According to r2SCAN+rVV10, Ga adatom on free-standing 1H-MoTe2 monolayer with a Mo monovacancy (remark: not checked against measurements; a trap on the path costs more to leave; the highest hop lies on one face, not in the crossing; assumes that the spin changes freely; leaving the opening costs more) has a barrier to pass through the sheet from where it lands of 0.31 eV.